Computed values

a-In–Ga–Zn–O with cation ratio In:Ga:Zn = 1:3:2, Ga atom (bonded to 4 O; 3.48 Å from the defect) at interstitial H (charge -1; as H on metal; nearest metals In at 1.8 Å, Zn at 2.0 Å, In at 2.8 Å, Ga at 2.9 Å and Zn at 3.2 Å) by r2SCAN (remark: not checked against measurements; a learned potential made the glass; usually not the lowest form at this charge; without the cell's charged background, about 0.2 eV higher per unit of positive charge; with the core hole its sign may differ) → initial-state Ga 1s core-level shift (CLS) from the mean Ga binding energy in the defect-free film 0.03 eV, initial-state Ga 1s core-level binding energy shift relative to the same atom in the defect-free structure -0.10 eV
a-In–Ga–Zn–O with cation ratio In:Ga:Zn = 3:2:1, Ga atom (bonded to 4 O; 3.47 Å from the defect) at interstitial H (charge -1; as a hydroxyl; nearest metals Zn at 2.3 Å, Ga at 2.5 Å, In at 2.7 Å, In at 2.7 Å and In at 2.7 Å) by r2SCAN (remark: not checked against measurements; a learned potential made the glass; it may ionize in a larger cell; metals trap two of the electrons, and in HSE06 such forms are almost never as stable as charge +1; includes a lasting rearrangement of the glass; without the cell's charged background, about 0.2 eV higher per unit of positive charge; with the core hole its sign may differ) → initial-state Ga 1s core-level shift (CLS) from the mean Ga binding energy in the defect-free film 0.20 eV, initial-state Ga 1s core-level binding energy shift relative to the same atom in the defect-free structure 0.05 eV
amorphous indium-gallium oxide (1:2 In:Ga), Ga atom (bonded to 4 O; 3.32 Å from the defect) at interstitial H (charge +1; as a hydroxyl; nearest metals Ga at 2.4 Å, Ga at 2.4 Å, Ga at 2.7 Å, Ga at 2.8 Å and Ga at 3.0 Å) by r2SCAN (remark: not checked against measurements; a learned potential made the glass; includes a lasting rearrangement of the glass; without the cell's charged background, about 0.2 eV higher per unit of positive charge; with the core hole its sign may differ) → initial-state Ga 1s core-level shift (CLS) from the mean Ga binding energy in the defect-free film 0.08 eV, initial-state Ga 1s core-level binding energy shift relative to the same atom in the defect-free structure 0.04 eV
InGaZnO4 (amorphous, quench rate = 3 K/ps), Ga atom (bonded to 4 O; 3.72 Å from the defect) at an O vacancy (charge +2; the missing O was bonded to 2 Ga and 2 Zn; nearest metals Ga at 2.1 Å, Zn at 2.2 Å, Zn at 2.3 Å, Ga at 2.3 Å and In at 3.4 Å) by r2SCAN (remark: not checked against measurements; a learned potential made the glass; without the cell's charged background, about 0.2 eV higher per unit of positive charge; with the core hole its sign may differ) → initial-state Ga 1s core-level shift (CLS) from the mean Ga binding energy in the defect-free film 0.43 eV, initial-state Ga 1s core-level binding energy shift relative to the same atom in the defect-free structure 0.30 eV
a-In–Ga–Zn–O with cation ratio In:Ga:Zn = 1:3:6, Ga atom (neighbours O at 1.85, 1.92 and 1.92 Å; H at 1.56 Å; nearest metal Zn at 2.82 Å; 1.56 Å from the defect) at an O vacancy holding one H (charge -1; as H on metal; the missing O was bonded to 1 Ga and 3 Zn; nearest metals Ga at 1.7 Å, Zn at 2.0 Å, Zn at 2.7 Å, Zn at 3.1 Å and Zn at 3.2 Å) by r2SCAN (remark: not checked against measurements; a learned potential made the glass; it may ionize in a larger cell; metals trap two of the electrons, and in HSE06 such forms are almost never as stable as charge +1; without the cell's charged background, about 0.2 eV higher per unit of positive charge; with the core hole its sign may differ) → initial-state Ga 1s core-level shift (CLS) from the mean Ga binding energy in the defect-free film 0.44 eV, initial-state Ga 1s core-level binding energy shift relative to the same atom in the defect-free structure 0.13 eV
a-In–Ga–Zn–O with cation ratio In:Ga:Zn = 2:1:1, Ga atom (bonded to 4 O; 3.13 Å from the defect) at interstitial H (charge +1; as a hydroxyl; nearest metals In at 2.6 Å, In at 2.8 Å, Ga at 2.8 Å, In at 2.9 Å and Ga at 3.1 Å) by r2SCAN (remark: not checked against measurements; a learned potential made the glass; without the cell's charged background, about 0.2 eV higher per unit of positive charge; with the core hole its sign may differ) → initial-state Ga 1s core-level shift (CLS) from the mean Ga binding energy in the defect-free film 0.23 eV, initial-state Ga 1s core-level binding energy shift relative to the same atom in the defect-free structure 0.12 eV
Ga2O3 in the amorphous state, Ga atom (bonded to 5 O; to 4 O without the defect; 3.53 Å from the defect) at an O vacancy (charge +2; the missing O was bonded to 3 Ga; nearest metals Ga at 2.6 Å, Ga at 2.8 Å, Ga at 2.8 Å, Ga at 3.0 Å and Ga at 3.2 Å) by r2SCAN (remark: not checked against measurements; a learned potential made the glass; without the cell's charged background, about 0.2 eV higher per unit of positive charge; with the core hole its sign may differ) → initial-state Ga 1s core-level shift (CLS) from the mean Ga binding energy in the defect-free film -0.08 eV, initial-state Ga 1s core-level binding energy shift relative to the same atom in the defect-free structure 0.06 eV
a-In–Ga–Zn–O with cation ratio In:Ga:Zn = 1:2:1, Ga atom (neighbours O at 1.86, 1.87, 1.87 and 1.88 Å; nearest metal Ga at 2.88 Å; 2.31 Å from the defect) at an O vacancy (charge +2; the missing O was bonded to 2 Ga and 1 Zn; nearest metals Zn at 2.2 Å, Ga at 2.3 Å, Ga at 2.3 Å, Ga at 3.0 Å and Ga at 3.2 Å) by r2SCAN (remark: not checked against measurements; a learned potential made the glass; without the cell's charged background, about 0.2 eV higher per unit of positive charge; with the core hole its sign may differ) → initial-state Ga 1s core-level shift (CLS) from the mean Ga binding energy in the defect-free film 0.59 eV, initial-state Ga 1s core-level binding energy shift relative to the same atom in the defect-free structure 0.69 eV
amorphous gallium-zinc oxide (2:1 Ga:Zn), Ga atom (bonded to 4 O; 3.42 Å from the defect) at interstitial H (charge +1; as a hydroxyl; nearest metals Ga at 2.2 Å, Ga at 2.3 Å, Ga at 2.6 Å, Ga at 2.8 Å and Ga at 3.4 Å) by r2SCAN (remark: not checked against measurements; a learned potential made the glass; without the cell's charged background, about 0.2 eV higher per unit of positive charge; with the core hole its sign may differ) → initial-state Ga 1s core-level shift (CLS) from the mean Ga binding energy in the defect-free film -0.03 eV, initial-state Ga 1s core-level binding energy shift relative to the same atom in the defect-free structure -0.02 eV
a-In–Ga–Zn–O with cation ratio In:Ga:Zn = 1:1:2, Ga atom (bonded to 4 O; 3.80 Å from the defect) at an O vacancy holding two H (charge +2; as one H on metal and a hydroxyl; the missing O was bonded to 1 In and 3 Zn; nearest metals Zn at 2.0 Å, Zn at 2.0 Å, In at 2.1 Å, Zn at 2.4 Å and Zn at 3.6 Å) by r2SCAN (remark: not checked against measurements; a learned potential made the glass; without the cell's charged background, about 0.2 eV higher per unit of positive charge; with the core hole its sign may differ) → initial-state Ga 1s core-level shift (CLS) from the mean Ga binding energy in the defect-free film -0.21 eV, initial-state Ga 1s core-level binding energy shift relative to the same atom in the defect-free structure 0.07 eV
amorphous indium-gallium oxide (1:5 In:Ga), Ga atom (neighbours O at 1.88, 1.88 and 1.90 Å; H at 1.53 Å; nearest metal Ga at 2.93 Å; 1.53 Å from the defect) at interstitial H (charge -1; as H on metal; nearest metals Ga at 1.5 Å, Ga at 2.8 Å, Ga at 3.1 Å, Ga at 3.3 Å and In at 3.4 Å) by r2SCAN (remark: not checked against measurements; a learned potential made the glass; usually not the lowest form at this charge; without the cell's charged background, about 0.2 eV higher per unit of positive charge; with the core hole its sign may differ) → initial-state Ga 1s core-level shift (CLS) from the mean Ga binding energy in the defect-free film -0.54 eV, initial-state Ga 1s core-level binding energy shift relative to the same atom in the defect-free structure -0.64 eV
amorphous In-Ga-Zn oxide (In:Ga:Zn = 2:3:1), Ga atom (bonded to 4 O; 3.73 Å from the defect) at interstitial H (charge -1; as a hydroxyl; nearest metals Ga at 2.4 Å, In at 2.6 Å, Ga at 2.6 Å, In at 3.0 Å and Zn at 3.1 Å) by r2SCAN (remark: not checked against measurements; a learned potential made the glass; metals trap two of the electrons, and in HSE06 such forms are almost never as stable as charge +1; without the cell's charged background, about 0.2 eV higher per unit of positive charge; with the core hole its sign may differ) → initial-state Ga 1s core-level shift (CLS) from the mean Ga binding energy in the defect-free film -0.41 eV, initial-state Ga 1s core-level binding energy shift relative to the same atom in the defect-free structure -0.39 eV
amorphous In-Ga-Zn oxide (In:Ga:Zn = 4:1:1), Ga atom (bonded to 5 O; 3.87 Å from the defect) at an O vacancy (charge +2; the missing O was bonded to 3 In and 1 Zn; nearest metals In at 2.3 Å, In at 2.4 Å, In at 2.4 Å, Zn at 2.7 Å and Ga at 3.6 Å) by r2SCAN (remark: not checked against measurements; a learned potential made the glass; includes a lasting rearrangement of the glass; without the cell's charged background, about 0.2 eV higher per unit of positive charge; with the core hole its sign may differ) → initial-state Ga 1s core-level shift (CLS) from the mean Ga binding energy in the defect-free film 0.17 eV, initial-state Ga 1s core-level binding energy shift relative to the same atom in the defect-free structure 0.04 eV
a-In–Ga–Zn–O with cation ratio In:Ga:Zn = 3:1:2, Ga atom (bonded to 4 O; 3.52 Å from the defect) at an O vacancy holding two H (charge +2; as one H on metal and a hydroxyl; the missing O was bonded to 4 In; nearest metals In at 2.0 Å, In at 2.2 Å, In at 2.3 Å, In at 2.5 Å and Ga at 3.5 Å) by r2SCAN (remark: not checked against measurements; a learned potential made the glass; includes a lasting rearrangement of the glass; without the cell's charged background, about 0.2 eV higher per unit of positive charge; with the core hole its sign may differ) → initial-state Ga 1s core-level shift (CLS) from the mean Ga binding energy in the defect-free film 0.61 eV, initial-state Ga 1s core-level binding energy shift relative to the same atom in the defect-free structure 0.10 eV
amorphous gallium-zinc oxide (1:1 Ga:Zn), Ga atom (bonded to 4 O; 3.94 Å from the defect) at interstitial H (charge -1; as H on metal; nearest metals Zn at 1.7 Å, Zn at 1.9 Å, Ga at 2.4 Å, Ga at 3.2 Å and Zn at 3.3 Å) by r2SCAN (remark: not checked against measurements; a learned potential made the glass; usually not the lowest form at this charge; without the cell's charged background, about 0.2 eV higher per unit of positive charge; with the core hole its sign may differ) → initial-state Ga 1s core-level shift (CLS) from the mean Ga binding energy in the defect-free film 0.27 eV, initial-state Ga 1s core-level binding energy shift relative to the same atom in the defect-free structure 0.06 eV
amorphous gallium-zinc oxide (5:1 Ga:Zn), Ga atom (bonded to 4 O; 3.76 Å from the defect) at interstitial H (charge -1; as H on metal; nearest metals Ga at 1.7 Å, Ga at 2.0 Å, Ga at 2.5 Å, Zn at 2.9 Å and Ga at 3.1 Å) by r2SCAN (remark: not checked against measurements; a learned potential made the glass; usually not the lowest form at this charge; without the cell's charged background, about 0.2 eV higher per unit of positive charge; with the core hole its sign may differ) → initial-state Ga 1s core-level shift (CLS) from the mean Ga binding energy in the defect-free film 0.06 eV, initial-state Ga 1s core-level binding energy shift relative to the same atom in the defect-free structure -0.09 eV